DFT results

Q: What does r2SCAN meta-GGA give for the (011) surface of ReZn5Al [Immm] (another cut)?
A: The surface energy per unit area is 1.30 J m-2.

Task: estimate the r2SCAN meta-GGA result for a (02$\bar{2}$1)-oriented surface of LaAlN$_{2}$ (lanthanum aluminum nitride) [P3$_{1}$21] (remark: may be polar).
Answer: surface energy per unit area 1.78 J m-2

Q: What does r2SCAN meta-GGA give for the (105) surface of La4ZnO4TeSe2 [I-4m2] (remark: may be polar)?
A: The surface energy per unit area is 0.77 J m-2.

Q: What does r2SCAN meta-GGA give for NbZr$_{2}$O$_{2}$N$_{3}$(100) [Cmcm]?
A: The surface energy per unit area is 1.05 J m-2.

Task: estimate the r2SCAN+rVV10 result for Cs$_{2}$TeO$_{4}$(100) [Pnma].
Answer: surface energy per unit area 0.35 J m-2

Task: estimate the r2SCAN meta-GGA result for the (0001) surface of RuIr2Zn9 [R-3m].
Answer: surface energy per unit area 1.04 J m-2

Task: estimate the r2SCAN+rVV10 result for the (11-20) surface of BiSc3Ge12Se18 [R-3].
Answer: surface energy per unit area 0.44 J m-2

Task: estimate the r2SCAN meta-GGA result for a (001)-oriented surface of Rb$_{2}$Rh$_{2}$Cu$_{4}$P$_{5}$ (rubidium rhodium copper phosphide) [I4/mmm].
Answer: surface energy per unit area 0.40 J m-2

Task: estimate the r2SCAN meta-GGA result for ordered SrSn$_{0.5}$Ge$_{0.5}$O$_{3}$(211) [I4/m].
Answer: surface energy per unit area 1.28 J m-2

Q: What does r2SCAN meta-GGA give for AgK$_{7}$Si$_{4}$O$_{12}$(001) [Pm]?
A: The surface energy per unit area is 0.27 J m-2.

Task: estimate the r2SCAN meta-GGA result for a (001)-oriented surface of Ta-Co-Pd compound Ta$_{3}$Co$_{2}$Pd$_{2}$ [I4/mmm].
Answer: surface energy per unit area 1.92 J m-2

Q: What does r2SCAN meta-GGA give for Cs$_{2}$NiC$_{4}$N$_{4}$(101) [I4/mcm] (spin polarisation off)?
A: The surface energy per unit area is 0.15 J m-2.

Q: What does r2SCAN+rVV10 give for RbGeCl$_{3}$(100) [Pna2$_{1}$]?
A: The surface energy per unit area is 0.21 J m-2.

Q: What does r2SCAN meta-GGA give for a (001)-oriented surface of CrTi$_{2}$N$_{3}$ (chromium titanium nitride) [P4/nmm]?
A: The surface energy per unit area is 1.39 J m-2.

Task: estimate the r2SCAN meta-GGA result for a (11$\bar{2}$2)-oriented surface of Hf-Ta-Mn compound HfTaMn$_{4}$ [P$\bar{6}$m2].
Answer: surface energy per unit area 2.32 J m-2

Q: What does DFT-LDA give for a (114)-oriented surface of Y-Pd-Hg compound YPd$_{5}$Hg$_{2}$ [I4/mmm]?
A: The surface energy per unit area is 1.34 J m-2.

Task: estimate the r2SCAN+rVV10 result for TaBa$_{2}$SbP$_{2}$(102) [Pnma].
Answer: surface energy per unit area 0.69 J m-2

Task: estimate the r2SCAN+rVV10 result for a (100)-oriented surface of Sn$_{3}$Te (tin telluride) [P4/mmm].
Answer: surface energy per unit area 0.55 J m-2

Task: estimate the r2SCAN meta-GGA result for a (230)-oriented surface of Li$_{3}$VO$_{4}$ (lithium vanadium oxide) [Pmn2$_{1}$].
Answer: surface energy per unit area 0.56 J m-2

Q: What does r2SCAN meta-GGA give for TlDy$_{15}$O$_{25}$(3$\bar{1}$1) [P1]?
A: The surface energy per unit area is 1.04 J m-2.

Q: What does r2SCAN meta-GGA give for a (011)-oriented surface of Mg-Cu compound Mg$_{2}$Cu [Fddd]?
A: The surface energy per unit area is 1.03 J m-2.

Task: estimate the r2SCAN+rVV10 result for the (21-30) surface of wurtzite AlSb [P63mc].
Answer: surface energy per unit area 0.70 J m-2

Task: estimate the r2SCAN meta-GGA result for a (101̄2)-oriented AuNi₃N surface [P6₃/mmc] (non-spin-polarized).
Answer: surface energy per unit area 1.54 J m-2

Q: What does r2SCAN meta-GGA give for Al$_{3}$H$_{4}$F$_{5}$(11$\bar{2}$) [C2/c]?
A: The surface energy per unit area is 0.76 J m-2.